Simulation summary

According to r2SCAN on HSE06 geometries, Si on Al's site next to Y on Al's site in wurtzite AlN [P63mc] (charge 0, spin 1/2, about C1 symmetry, nucleus: N with 1 Si at 1.82 Å and 3 Al at 1.90 to 1.93 Å, 1.82 Å from the atom with the most spin) (remark: in a test radical the isotropic part was over 25% off the all-electron value) has an isotropic hyperfine parameter A<sub>iso</sub> of ¹⁴N of 35.9 MHz and a ¹⁴N anisotropic hyperfine constant b (A∥ = a + 2b) of 1.74 MHz.